First-principles data

the gas-phase ion-pair formation e⁻ + TiCl3(NHtBu) → TiCl3⁻ + NHtBu⁺ (rearranged) + e⁻ was studied in PBE0-D3(BJ)//ωB97X-D3(BJ) (remark: not checked against measurements), where its 0 K thermochemical limit for the reaction equals 6.16 eV. Within r²SCAN+rVV10, WF6 adsorbed on single-layer WSe2 without a substrate (molecular adsorption, coverage 0.66 nm⁻²) (remark: the gap nearly closes, so it's sensitive to the cell and method) is found to have an E_def,surf of 0.00 eV, an adsorbate deformation energy of 0.00 eV, an adsorbate-surface interaction energy E_int at the adsorbed geometry of -0.30 eV and a non-local van der Waals contribution to the adsorption energy of -0.23 eV. Within BEEF-vdW on rev-vdW-DF2 geometries, an ordered monolayer of the phosphonic acid C4H11O3P (R-PO(OH)2 → RPO3H* + ½ H2, R = butyl) on bare Co(0001) (remark: not checked against measurements; a small difference, which magnifies errors) is found to have an energy change per molecule added on taking the packing density from 3.17 to 3.81 per nm² (negative if energy is released) of -1.1 eV and an energy change per molecule added on taking the packing density from 3.81 to 4.76 per nm² (negative if energy is released) of -1.7 eV. the elementary step Mo(cyclo[CCHCHCHCHCH])* → Mo* + cyclo[CCHCHCHCHCH]* over Mo3Si(110) with Si termination was studied in RPBE//rev-vdW-DF2 (remark: no saddle was found on the path; the top lies below the separated reactants or products), where its barrier along the proposed path, relative to the adsorbed reactant equals 1.07 eV. Within r²SCAN on r²SCAN+rVV10 geometries, a Si atom (bonded to 3 Ru of the surface) of intact adsorbed SiH3 on bare Ru(0001) (coverage 0.99 per nm²) (remark: at best metastable, as a reacted form is lower) is found to have a Si Bader charge (ground state) of 1.25 e, a final-state Bader charge of Si, including the core-hole charge of 0.26 e and an increase in the adsorbate's Bader electron population with the core hole (an overestimate of the charge transfer) of 1.98. grain boundary diffusion of H along the Σ5 (210)[001] symmetric tilt grain boundary in fcc Rh was studied in PBEsol (remark: the same calculation in r2SCAN missed its lab check), where its relative energy of substitutional H, referenced to the most stable H state there equals 1.14 eV and its ΔE(H_i) relative to the most stable H state there equals 0.00 eV. O vacancy decorated with 2 F atoms near the amorphous Al2O3/amorphous InGaZnO4 interface (2.0 Å into the a-Al2O3 from interface 1) was studied in HSE06 (remark: one site in one model; shallow levels aren't counted), where its only stable charge state within the gap of amorphous InGaZnO4 equals 0.00 e. Within ωB97M-V/SMD//B3LYP-D4, Ge–Ge bond scission by HF2⁻ in water for the germanium model cluster GeHF2–GeH3 (3 extra explicit H2O, [etchant] = 1 M, associative alternative to the lowest pathway found) (remark: this method missed its lab check; rough, as a constrained structure stands in for a saddle; ωB97M-V's barriers for Ge and SiGe are far above those from measured etch rates) is found to have a maximum Gibbs energy rise from the reactants or any minimum to a later transition state at 25 °C of 135.3 kJ/mol. Within harmonic transition-state theory on r²SCAN+rVV10//rev-vdW-DF2, I elimination from adsorbed cyclo[C(CH2CH3)(SiI2)CHCHCHCH] to adsorbed cyclo[C(CH2CH3)(SiI)CHCHCHCH] plus adsorbed I on the Si-terminated CoSi2(111) surface (remark: the same calculation in rev-vdW-DF2 missed its lab check on barriers; the saddle has no imaginary mode on a rigid slab) is found to have a log₁₀ of the forward rate constant kf (s⁻¹) at 200 °C of 12.6, a log₁₀ of the forward rate constant kf (s⁻¹) at 300 °C of 12.5, a log₁₀ of the forward rate constant kf (s⁻¹) at 400 °C of 12.5 and a log10 kb (s⁻¹ per site, unit coverages) at 300 °C of 7.5. A Ga atom (bonded to 4 O; 3.31 Å from the defect) at an O vacancy (charge +2; the missing O was bonded to 1 Ga and 3 Zn; nearest metals Zn at 2.0 Å, Zn at 2.3 Å, Zn at 2.5 Å, Ga at 3.2 Å and Ga at 3.2 Å) in amorphous Ga-Zn oxide (Ga:Zn = 1:1) was studied in r2SCAN (remark: not checked against measurements; a learned potential made the glass; includes a lasting rearrangement of the glass; without the cell's charged background, about 0.2 eV higher per unit of positive charge; with the core hole its sign may differ), where its initial-state contribution to the Ga 1s binding energy shift from the average over Ga atoms in the defect-free film equals -0.08 eV and its ΔEB(Ga 1s, initial state) with respect to the same site in the defect-free cell equals 0.23 eV. Within r2SCAN, molybdenum diffusing by the vacancy mechanism in cubic Al3Sc (space group Pm-3m, cubic) (substitutional on the Al site, paired with an Al vacancy, chemical potentials limited by the elemental phases or spontaneous vacancy formation, competing compounds neglected) (remark: this method missed its lab check; diffusion in real samples may be far faster) is found to have an Al-rich activation energy for diffusion via equilibrium vacancies of 3.42 eV and a Sc-rich activation energy for diffusion via equilibrium vacancies of 2.77 eV. An In atom (neighbours O at 2.07, 2.09, 2.14, 2.24 and 2.29 Å; nearest metal Zn at 3.02 Å) in amorphous multicomponent oxide with In, Ga and Zn cations in a mole ratio of 1:3:2 (quenched sample no. 5, free of defects) was studied in LAK ΔSCF on r²SCAN geometries (remark: not checked against measurements; a learned potential made the glass), where its XPS chemical shift ΔEb of the In 3d level relative to its mean in the defect-free film equals -0.25 eV. the reaction MoCl4* + SiCl3* → MoCl3* + SiCl4* on Si-terminated hexagonal MoSi2(10-11) was studied in RPBE//rev-vdW-DF2 (remark: the surface itself rearranges; only an estimate, as no saddle converged; further bonds break past the saddle), where its activation barrier with respect to the separately adsorbed reactants equals 0.62 eV. a bilayer of MoSSe (Se-Mo-S from the bottom) on MoSSe (S-Mo-Se from the bottom) midway between AbA BcB and AbA CaC stacking (stacking notation starts at the bottom, capitals mark anions) was studied in r²SCAN+rVV10 (remark: not checked against measurements), where its relative energy with respect to AbA BcB stacking equals 13.22 meV per unit cell and its vertical separation between the closest atomic planes of neighboring layers equals 3.414 angstrom. Within r2SCAN, a complex of zinc-site lithium and zinc-site tin (LiZn–SnZn) in zincite (ZnO) (net charge +1 e) is found to have a Zn Bader charge (one atom, 3.5 Å from the defect center) of 1.27 e, a q_Bader(Zn) averaged over 3 atoms 4.1 Å from the defect center of 1.26 e, a q_Bader(Zn) averaged over 2 atoms 4.4 Å from the defect center of 1.27 e and an O Bader charge (one atom, 5.0 Å from the defect center) of -1.27 e. The reaction tBuCOOH → C5H9O2* + H* (by C-H scission; tBuCOOH = pivalic acid) on Mo (110), bare (1.12 nm² supercell) was studied in rev-vdW-DF2//r²SCAN+rVV10 (remark: r2SCAN+rVV10 missed its lab check on barriers), where its activation energy Ea referenced to the adsorbed state equals 0.89 eV and its saddle-point energy relative to the isolated reactants equals -0.98 eV. wurtzite ZnO doped with In (4.17% of cation sites), charge-compensated by cation vacancies (2.08% of cation sites) (zero external stress, random alloy modelled by one Zn45In2O48 SQS) was studied in PBEsol (remark: not checked against measurements; the gap is narrow, which makes responses unsure), where its longitudinal bulk acoustic wave velocity along the c axis, open circuit equals 5.80 km s⁻¹. Within transition-state theory on optB88-vdW//r²SCAN+rVV10, tricarbonyl(trimethylenemethane)ruthenium adsorbed on a full inhibitor layer of (dimethylamino)trimethylsilane (bound by SiMe3(NMe2) + H* → SiC3H9* + C2H7N; 2.7 per nm²), less one molecule per cell, on OH-terminated amorphous Al2O3 (7.2 OH nm⁻²) (1.11 nm² surface unit cell, gas-phase pressure of 10 Pa) (remark: not checked against measurements; one patch of a glass that a learned potential made; the slab has a lower form; with estimated vibrations) is found to have a log10(equilibrium coverage) of the molecularly adsorbed species at 250 °C, as a fraction of sites and with reactions neglected of -5.3. Within harmonic transition-state theory on rev-vdW-DF2, the dissociation of adsorbed TiNF3 into adsorbed TiNF2 and F on the N/Ti-terminated TiN(100) surface (remark: this method missed its lab check on barriers) is found to have a log₁₀ of the forward rate constant kf (s⁻¹) at 200 °C of -1.8, a log₁₀ of the forward rate constant kf (s⁻¹) at 300 °C of 0.9, a log₁₀ of the forward rate constant kf (s⁻¹) at 400 °C of 2.7 and a log10 kb (s⁻¹ per site, unit coverages) at 300 °C of 5.5. An In atom (bonded to 5 O; to 4 O without the defect; 2.59 Å from the defect) at interstitial H (charge -1; as a hydroxyl; nearest metals Ga at 2.4 Å, In at 2.5 Å, Zn at 2.6 Å, In at 2.6 Å and Ga at 3.5 Å) in a-InGaZnO4 model prepared by cooling at 3 K/ps was studied in LAK on r²SCAN geometries (remark: such values missed their lab check, which had only other elements; a learned potential made the glass; metals trap two of the electrons, and in HSE06 such forms are almost never as stable as charge +1; includes a lasting rearrangement of the glass), where its C_Q(¹¹⁵In) equals -267 MHz. Within r2SCAN, nitrogen-site carbon (CN) in wurtzite AlN (spin state with total moment 0 μB for defect charge +3 and 1 μB for defect charge +2) (remark: one charge is never the lowest (negative U); the spin is unsure; one charge would lose its carrier to a band; such values missed their lab check) is found to have a spectral width of the emission at T = 0 K (e⁻ capture, initial q = +3) of 0.64 eV. The reaction O-H* + HfCp(NMe2)3 → O-Hf(C5H5)(NMe2)2* + HNMe2 (HfCp(NMe2)3 = (cyclopentadienyl)tris(dimethylamido)hafnium) at a full inhibitor layer of butylphosphonic acid (bound by BuPO3H2 + OH* → PC4H10O3* + H2O; 3.3 per nm²) on OH-terminated amorphous HfO2 (6.7 OH nm⁻²) (1.19 nm² surface unit cell, gas-phase pressure of 10 Pa) was studied in transition-state theory on HSE06-D3(BJ)//r²SCAN+rVV10 (remark: not checked against measurements; from a constrained structure, not a true saddle; one patch of a glass that a learned potential made; with estimated vibrations), where its log k (base 10, k in s⁻¹) for the surface reaction from the adsorbed state at 250 °C equals -38.9. HfCl4 adsorbed on a full inhibitor layer of HCOOH (bound by HCOOH + NH2* → CHO2* + NH3; 4.3 per nm²), less one molecule per cell, on non-crystalline Si3N4 with 4.3 surface NH2 and 4.3 surface NH per square nanometer (1.16 nm² surface unit cell, gas-phase pressure of 10 Pa) was studied in transition-state theory on ωB97M-V//r²SCAN+rVV10 (remark: not checked against measurements; one patch of a glass that a learned potential made; the slab has a lower form; with estimated vibrations), where its log10(equilibrium coverage) of the molecularly adsorbed species at 250 °C, as a fraction of sites and with reactions neglected equals 0.0. Sn_Zn-H complex near the a-Al2O3/a-InGaZn4O7 interface (6.8 Å into the a-InGaZn4O7 from interface 1) was studied in TASK (remark: one site in one model; one charge is only metastable; the glass itself may hold the carrier; the same calculation in HSE06 missed its lab check), where its E(+3/+2) − EV, with EV of amorphous InGaZn4O7 equals 2.43 eV.